Pt3NiSi4 (P2_1/m)
functional: r²SCAN
rigidity modulus: 83.8 GPa
elastic modulus: 219 GPa
negative ratio of transverse to axial strain: 0.31
density: 11 g/cm3
B: 189 GPa
universal elastic anisotropy index: 0.26

SnCaSrN (Cmcm)
functional: r²SCAN
rigidity modulus: 32.4 GPa
elastic modulus: 79.7 GPa
negative ratio of transverse to axial strain: 0.23
density: 4.54 g/cm3
B: 47.0 GPa
universal elastic anisotropy index: 0.72

NbLaGe3 (P6_3/mmc)
functional: r²SCAN
rigidity modulus: 67.8 GPa
elastic modulus: 168 GPa
negative ratio of transverse to axial strain: 0.24
density: 7.18 g/cm3
B: 108 GPa
universal elastic anisotropy index: 0.01

GaMnNb (Imma)
functional: r²SCAN
rigidity modulus: 103 GPa
elastic modulus: 248 GPa
negative ratio of transverse to axial strain: 0.21
density: 7.95 g/cm3
B: 142 GPa
universal elastic anisotropy index: 0.02

Ni2Sc7S2 (Imm2)
functional: r²SCAN
rigidity modulus: 45.8 GPa
elastic modulus: 117 GPa
negative ratio of transverse to axial strain: 0.28
density: 4.01 g/cm3
B: 87.5 GPa
universal elastic anisotropy index: 0.21

IrCuCa3O6 (C2/c)
functional: r²SCAN
rigidity modulus: 52.4 GPa
elastic modulus: 137 GPa
negative ratio of transverse to axial strain: 0.31
density: 5.81 g/cm3
B: 118 GPa
universal elastic anisotropy index: 0.38

Hf2Lu2O7 (C2/m)
functional: r²SCAN
rigidity modulus: 29.5 GPa
elastic modulus: 81.6 GPa
negative ratio of transverse to axial strain: 0.39
density: 7.92 g/cm3
B: 106 GPa
universal elastic anisotropy index: 9.6
measured: Hf2Lu2O7 (disordered fluorite, Fm-3m): density 9.4 g/cm³ (approximate value)

LaAg2Au4 (I4/mmm)
functional: r²SCAN
rigidity modulus: 25.4 GPa
elastic modulus: 70.6 GPa
negative ratio of transverse to axial strain: 0.39
density: 13.4 g/cm3
B: 107 GPa
universal elastic anisotropy index: 0.72